DFT results

Crystal & Symmetry & Case & Method & Distance from the Nb atom to its nearest neighbour, S (charge 0) [Å] & Displacement of the Nb atom from the lattice site (charge 0) [Å] \\
\hline
zinc-blende ZnS & F$\bar{4}$3m & niobium-on-zinc substitution & HSE & 2.41 & 0.28 \\